{"formula": "K2LiVO4", "sg": "I-4", "xc": "GW (G₀W₀@r2SCAN)", "computed band-gap energy [eV]": 6.87}